HfNb4MoN6 (No. 146), C_N (site 1 of 2), 8.33% C by HSE06 -> mean density of states in a window of roughly ±0.4 eV centred on EF 0.186 states/eV per atom
Ta4NbWP6 (Imm2) by HISS -> mean density of states in a window of roughly ±0.4 eV centred on EF 0.179 states/eV per atom
Fr2MnCl4 (No. 139) by PBEsol -> largest on-site spin moment 4.352 μ_B
FeCoPd2P2 (No. 115) by r2SCAN -> mean density of states in a window of roughly ±0.4 eV centred on EF 0.531 states/eV per atom, GH 65.27 GPa, Young's modulus (Voigt–Reuss–Hill average) 175.9 GPa, c11 274.0 GPa, c12 139.3 GPa, c13 135.5 GPa
CrNi5 (No. 189), (10-10) facet, 3.7 Å film by HISS -> theoretical band gap 0.00 eV
YTaAl (P4/nmm), (100) surface, 6.1 Å film by vdW-DF -> mean density of states in a window of roughly ±0.2 eV centred on EF 1.351 states/eV per atom
Sc6Ru5Ge (No. 71) by TM -> mean density of states in a window of roughly ±0.4 eV centred on EF 0.459 states/eV per atom
Cs4IrS2O2 (No. 2) by PBEsol -> net spin moment 0.11 μB per atom
ZrInSeS (No. 160), Hf_Zr, 1 in 7 by PBEsol -> energy of substitution 0.15 eV
Ba2AgO3 (No. 71), Pb_Ag, 11.1% Pb by PBEsol -> mean density of states in a window of roughly ±0.4 eV centred on EF 0.101 states/eV per atom
Sc3TeSe (No. 11), (010) facet, 7.8 Å film by r2SCAN -> work function 3.40 eV
MgZn7O8 (No. 160), Co_Zn (site 4 of 7), 1 in 21 by PBEsol -> energy of substitution 1.91 eV
Ga3AlPSb3 (No. 156), (11-20) facet, 4.2 Å film by HSE06 -> surface energy per unit area 0.41 J m⁻²
HfTaS2Se2 (No. 10) by rev-vdW-DF2 -> mean density of states in a window of roughly ±0.2 eV centred on EF 0.342 states/eV per atom
Ti2Rh (No. 139), (110) facet, 10.7 Å film by LDA -> mean density of states in a window of roughly ±0.2 eV centred on EF 1.135 states/eV per atom
TiSi2 (No. 153), Sn_Ti, 1 in 9 by r2SCAN+SOC (remark: doubtful: it includes the strain energy of another functional's geometry) -> energy of substitution 4.40 eV